Calculated properties

Pt3SSe3Te2 [P3m1], neutral Se-on-Te antisite (site 2 of 2), 36-atom cell, from the pure elements / MACE-MPA-0 (machine-learned potential) (remark: doubtful: it includes the strain energy of another functional's geometry) / formation energy: -0.21 eV
RbKH2 [R-3m], neutral Rb vacancy, 28-atom cell, from the pure elements / PET-OMat-S (machine-learned potential) / formation energy: 1.77 eV
beta-Ge3N4 [P63/m], neutral Ge vacancy, 28-atom cell, Ge-rich / PBE / formation energy: 8.76 eV
Lu2IrAgBi2 intermetallic [R3m, #160], neutral Lu-on-Ag antisite defect, 24-atom supercell, referenced to the pure elements / PET-OMat-S (machine-learned potential) / formation energy: 2.21 eV
MoB2 [P63/mmc], neutral B vacancy (site 3 of 3), 48-atom cell, Mo-rich / PET-MAD-S 1.6 (machine-learned potential) / formation energy: -0.04 eV
SrNi2As2 [I4/mmm], neutral Ni vacancy, under +1.2% of biaxial strain in the (001) plane (on the ordered crystal's own axes), 25-atom cell, from the pure elements / PBE / formation energy: 0.51 eV
LaPd5 intermetallic [P6/mmm, #191], neutral La vacancy defect, supercell size: 36 atoms, chemical potential limit: Pd-rich / PBEsol (remark: doubtful) / formation energy: 2.81 eV
Ge3Si3N8 [R3], neutral Si-on-Ge antisite, 28-atom cell, from the pure elements / PET-OMat-S (machine-learned potential) / formation energy: -2.46 eV
ε-InSe [P-6m2], neutral In interstitial, under +2% of biaxial strain in the (0001) plane, 32-atom cell, Se-rich / LDA (remark: doubtful: it includes the strain energy of another functional's geometry) / formation energy: 1.94 eV
TaWMo [I4mm], neutral W vacancy, 27-atom cell, from the pure elements / PBEsol / formation energy: 4.14 eV
boron subarsenide [R-3m, #166], neutral B-on-As antisite defect, supercell size: 28 atoms, chemical potential limit: As-rich / r²SCAN+D3(BJ) (remark: doubtful: it includes the strain energy of another functional's geometry) / formation energy: 4.57 eV
tantalum niobium nitride TaNb5N6 [Pmm2, #25], neutral N vacancy defect (site 2 of 4), 24-atom supercell, referenced to the pure elements / PBE (remark: doubtful: it includes the strain energy of another functional's geometry) / formation energy: 4.39 eV
Zn5S3Se2 [Cm], neutral Zn vacancy (site 5 of 5), 30-atom cell, from the pure elements / PBE / formation energy: 3.85 eV
Nb6CN2 [P-3m1, #164], neutral N vacancy defect, 36-atom supercell, referenced to the pure elements / PBE (remark: doubtful: it includes the strain energy of another functional's geometry) / formation energy: 3.03 eV
Cs2SnBrClI4 [I4mm], neutral Sn interstitial, 36-atom cell, from the pure elements / r2SCAN (remark: doubtful) / formation energy: 0.27 eV
tin germanide SnGe [P3m1, #156], neutral Sn vacancy defect (site 1 of 4), supercell size: 32 atoms, chemical potential limit: Ge-rich / PET-OMAD-S (machine-learned potential) / formation energy: 2.44 eV
MoWSSe3 [P3m1, #156], neutral Se vacancy defect (site 2 of 3), 24-atom supercell, referenced to the pure elements / LDA (remark: doubtful: it includes the strain energy of another functional's geometry) / formation energy: 3.27 eV
GeSi4C5 [I-4m2, #119], neutral C interstitial, 50-atom supercell, referenced to the pure elements / PW91 (remark: doubtful: it includes the strain energy of another functional's geometry) / formation energy: 6.16 eV
permingeatite (Cu3SbSe4), neutral Cu-on-Sb antisite defect, 32-atom supercell, referenced to the pure elements / PBEsol / formation energy: 0.40 eV
GeSi2O6 [C2, #5], neutral O vacancy defect (site 2 of 3), 36-atom supercell, referenced to the pure elements / SevenNet-l3i5 (machine-learned potential) / formation energy: 5.51 eV
cubic Laves phase Mo2Zr, neutral Mo-on-Zr antisite defect, supercell size: 24 atoms, chemical potential limit: Zr-rich / PET-MAD-S 1.6 (machine-learned potential) / formation energy: 1.50 eV
titanium palladium platinum germanide Ti4PdPt3Ge4 [P-43m, #215], neutral Pd-on-Ge antisite defect, 24-atom supercell, referenced to the pure elements / PBEsol / formation energy: 2.56 eV
SnSSe, neutral Se-on-Sn antisite defect in a sheet, in-plane strain ε_xx = ε_yy = +2.4%, 36 atoms per cell, elemental reference states / MACE-MPA-0 (machine-learned potential) / formation energy: 1.82 eV
Mo3S4Se2, neutral S-on-Se antisite (site 2 of 2) in a sheet, 27-atom cell, from the pure elements / LDA (remark: doubtful: it includes the strain energy of another functional's geometry) / formation energy: -0.59 eV